Simulation summary

At the HSE06 ΔSCF on r²SCAN+rVV10 geometries level, an S atom (in C2H6OSSb; bonded to H and Sb) of the adsorbed product of the step O-Sb(OEt)2* + H2S → O-Sb(OEt)(SH)* + EtOH (earlier: Sb(OEt)3 binds at O-H and loses OEt as EtOH) on (101)-oriented α-cristobalite SiO2 with a single-silanol surface concentration of 4.9 × 10¹⁴ cm⁻² (coverage 0.61 per nm²) (remark: its lab check passed, but had no case like this; the product may have lower forms; less sure, as electrons probably drifted into a level that the hole pulls down) shows a core-level S 2p3/2 binding energy (from the vacuum level of the adsorbate-free surface, calibrated to one measured line) of 168.31 eV. According to PBEsol ΔSCF on r²SCAN+rVV10 geometries, an S atom (bonded to H and C, and to Zr of the surface; donating an H bond to O) of intact adsorbed BuSH on hydroxylated monoclinic ZrO2 (-111) facet with 4.5 μ-OH groups per nm² (coverage 0.75 per nm²) (remark: its lab check passed, but had no case like this; at best metastable, as a reacted form is lower; a bond of the surface opens) has a core-level S 2p3/2 binding energy (from the vacuum level of the adsorbate-free surface, calibrated to one measured line) of 167.59 eV.